Simulation summary

Calculations on the potassium nickel palladium sulfide K4NiPdS4 (No. 12) (-1.2% biaxial strain in the (001) plane) with MACE-MPA-0+D3(BJ) (machine-learned potential) yield an energy relative to the unstrained structure of 1.156 meV atom⁻¹ and an avg. in-plane stress (+ = tension) of -0.689 GPa.

With DFT (PBEsol), we obtain for Mo4AuGeC2 (P-6m2) (-0.8% uniaxial strain along [11-20]) an average volume per atom of 13 Å³/atom.